When TiV2MoO6 (R3) (-1.2% biaxial strain in the (11-20) plane) is calculated with HSE (remark: doubtful), the total magnetic moment per atom is 0.20 μB per atom.

We ran HSE on rhombohedral MoWO3 (R3c, no. 161) and found that its Hill shear modulus is 193.3 GPa, its polycrystalline Young's modulus (Hill) is 482.7 GPa, its largest normal-mode wavenumber at the simulation cell's Brillouin-zone center is 757.6 cm-1, its mixing enthalpy with respect to R-3c Mo2O3 and R-3c W2O3 is -16.55 meV/atom, its Voigt-Reuss-Hill Poisson ratio ν_VRH is 0.248 and its aggregate compressional wave velocity V_P is 7.406 km/s.

We ran GGA-PBEsol on monoclinic ordered Zr0.5Ti0.5Si (P2_1/m, no. 11) and found that its bulk resistivity at room temperature is 21.0 micro-ohm cm.

We ran LDA on Ti2Pd2NiCuZn2 (P-4m2) (remark: doubtful: it includes the strain energy of another functional's geometry) and found that its ΔH_f is -0.42 eV/atom.